Computed values

r2SCAN with HSE06's shift run on amorphous Ge25Sb20Se33Te22 (remark: a learned potential made the glass) finished: index of refraction at 1550 nm = 3.833